Computed values

Formula, Symmetry, Theory, Remark, Result
Sr4Sb2S, I4/mmm, vdW-DF2, -, lowest optical phonon at the zone centre (negative if imaginary) -26.83 cm⁻¹
MgLaYO4, Aem2, SCAN, doubtful, hole mass (harmonic mean over directions) 1.834 m_e